| Compound | Symmetry | System | Theory | Remark | Result |
|---|---|---|---|---|---|
| diamond cubic Si | Fd-3m | Zn on Si's site next to interstitial Cr, charge +1, spin 3/2, about C3v symmetry | PBEsol on HSE06 geometries | may be spin-contaminated | net spin on all the Cr atoms 2.72 electrons; net spin on all the Si atoms 0.34 electrons; net spin on all the Zn atoms -0.06 electrons |
| bare (110)-oriented Mo | - | band of the rock of CH3 bonded to Mo and Si (the 2nd highest in wavenumber of 3 such; 2 modes per cell) at the reacting site before the step Cl* + SiMe3* → SiMe3Cl (earlier: SiMe3Cl dissociates at its bond to Cl), computational cell 1.1 nm² in area | rev-vdW-DF2 | such values missed their lab check in r2SCAN+rVV10 | harmonic wavenumber (intensity-weighted mean) 746 cm-1 |
| an extra Ar atom in amorphous Ta4N5 | - | in one cell, at the highest saddle of the easiest endless path, with nearby atoms Ta 2.41, N 2.42, N 2.46, N 2.46, Ta 2.47, N 2.49, N 2.60, N 2.65, Ta 2.79, Ta 2.85, Ta 2.88, Ta 3.06 Å away, without zero-point energy | PBEsol on rescaled r2SCAN geometries | not checked against measurements; a cell of the glass isn't fully settled; the settled glass's own saddles weren't calculated, which makes the barrier unsure; for H in metallic glasses such barriers are mostly above the measured ones; a learned potential made the glass | activation energy of permeation (per atom, from Ar gas) 7.93 eV |
| unsupported (111) nanosheet comprising 6 cationic layers of orthorhombic Pca21-ZrO2 | - | c polar, 92 Å² 1×2 cell, 2 × (OH⁻ on the P+ surface, H⁺ on the P− surface), 2 Al replacing Zr in the outermost cation layer at P+, 1 oxygen vacancy per cell | r2SCAN+rVV10 | not checked against measurements; includes a lasting rearrangement of the host | mean change on doping in the bond vectors of cation layer 1 (counted from the polarization's positive face) 0.57 Å; mean change on doping in the bond vectors of cation layer 2 (counted from the polarization's positive face) 0.18 Å; mean change on doping in the bond vectors of cation layer 3 (counted from the polarization's positive face) 0.05 Å; mean change on doping in the bond vectors of cation layer 4 (counted from the polarization's positive face) 0.01 Å; mean change on doping in the bond vectors of cation layer 5 (counted from the polarization's positive face) 0.00 Å; mean change on doping in the bond vectors of cation layer 6 (counted from the polarization's positive face) 0.00 Å |
| hydroxylated α-Al2O3(0001), with 15.3 bridging OH per nm² | - | Ir atom (in C10H14IrO4; bonded to 3 O, and to 3 O of the surface) of the adsorbed product of the step O-H* + Ir(acac)3 → O-Ir(acac)2* + Hacac, coverage 0.73 per nm² | HSE06 ΔSCF on r2SCAN+rVV10 geometries | not checked against measurements; the product may have lower forms; less sure for a transition metal in a compound | core-level Ir 4f7/2 binding-energy shift (relative to Ir bonded to 6 O in gaseous Ir(acac)3) -1.03 eV |
| cuprite copper(I) oxide | - | O-site N adjacent to an O vacancy, charge -1, Cs but nearly C3v symmetry, local vibrational mode: the highest of 3 | r2SCAN | the structure may be metastable in r2SCAN | share of the mode's kinetic energy (on the defect's N) 0.81; share of the mode's kinetic energy (on a Cu 1.81 Å from the defect's N) 0.08; share of the mode's kinetic energy (on a Cu 1.80 Å from the defect's N, the higher in share of 2 such) 0.05; share of the mode's kinetic energy (on a Cu 1.80 Å from the defect's N, the lower in share of 2 such) 0.02; angle of the motion from a ⟨110⟩ direction (for the defect's N) 24 degrees |
| gas-phase dissociative electron attachment e⁻ + ScEt2(OH) → ScEt2⁻ + OH | - | - | PBE0-D3(BJ)//ωB97X-D3(BJ) | not checked against measurements | thermochemical threshold energy at 0 K 4.83 eV |
| cubic yttria | Ia-3 | Y-site Sc, charge +1, spin 1/2, on the Y site with 6 O at a mean 2.28 Å, about C1 symmetry, nucleus: O with 4 Y at 2.22 to 2.40 Å, 2.88 Å from the atom with the most spin | r2SCAN on HSE06 geometries | - | quadrupole coupling eQVzz/h of ¹⁷O -2.08 MHz; net spin on the atom (in its Voronoi cell) 0.118 electrons |
| the gas-phase reaction Mo(cyclo[CH2CHCHCHCHCHCH])(CO)2 + B(OH)(OSiH3)2 → MoH(cyclo[CH2CHCHCHCHCHCH])(OB(OSiH3)2)(CO)2 | - | second reactant: a molecular model of boron's hydroxyl; surface modeled: silica | PBE0-D3(BJ)//ωB97X-D3(BJ) | not checked against measurements | activation enthalpy at 298 K (from separated reactants, singlet path) -1.7 kJ/mol |
| fourth intermediate in the aqueous cleavage of the Si-P bond of SiF3-PH2 (a cluster model of phosphorus-doped silicon) by water | - | 3 further explicit waters, in pure water, associative path; at this point: adduct | B3LYP-D4/C-PCM | - | Si-P distance (bond to the leaving group) 2.621 Å |
| adsorbate-free CoSi2(111) cut to expose an intact Si-Co-Si sandwich layer | - | O atom (bonded to 2 Si and Co of the surface) of reacted RuO4 (split into O3Ru (on Co and Si) and O (on Co and Si)), adsorption density 0.91 nm⁻² | r2SCAN on r2SCAN+rVV10 geometries | other products may be lower | Bader charge of O (ground state) -1.54 e; Bader charge of O (with the core hole, counting its charge) -0.96 e; adsorbate's gain of Bader electrons with the core hole (which overstates the charge transfer) 0.49 |
| Ni2Si (dinickel silicide) | Pnma | Si-site Pt | r2SCAN | not checked against measurements | solution energy (against bulk Pt and bulk Si) 1.91 eV |